A surface Zn atom (bonded to 4 O; 1.4 Å below the adsorbate-free surface's top heavy atom) beside reacted SiH2I2 (split into H2ISi (on O) and I (on Zn)) on bare a-InGaZnO4 surface (adsorbate coverage of 0.86 per nm²) was studied in r²SCAN ΔSCF on r²SCAN+rVV10 geometries (remark: its lab check passed, but had no case like this; one small patch, and a learned potential made the glass; other products may be lower), where its Zn 2p3/2 chemical shift referenced to the substrate's own Zn 2p3/2 line equals 0.18 eV, its ΔBE_initial(Zn 2p3/2) vs. substrate peak equals 0.06 eV and its core-hole screening contribution to the Zn 2p3/2 BE shift relative to the substrate signal equals 0.12 eV.
Within r²SCAN ΔSCF on r²SCAN+rVV10 geometries, a surface Zn atom (bonded to 3 O, and to N of the adsorbate; 0.2 Å above the adsorbate-free surface's top heavy atom) beside the adsorbed product of the step Hf(NMe2)3* → Hf(NMe2)2* + NMe2* (earlier: Hf(NMe2)4 dissociates at its bond to NMe2) on adsorbate-free wurtzite-type ZnO(10-10) (adsorbate coverage of 0.75 per nm²) (remark: its lab check passed, but had no case like this; the product may have lower forms) is found to have a Zn 2p3/2 chemical shift referenced to the substrate's own Zn 2p3/2 line of 0.84 eV, a ΔBE_initial(Zn 2p3/2) vs. substrate peak of 0.84 eV and a core-hole screening contribution to the Zn 2p3/2 BE shift relative to the substrate signal of 0.00 eV.